First-principles data

ZrAl3(001) with a ScAl3(100) overlayer | r²SCAN+rVV10 | separation work 3.58 J/m² | minimum atom–atom distance between film and substrate 2.90 Å | CPD 0.0943 eV
Gd3NbO7(111) with a NbAs(001) overlayer, fit 4 | r²SCAN+rVV10 (remark: this method failed a lab check: work of separation) | separation work 0.551 J/m²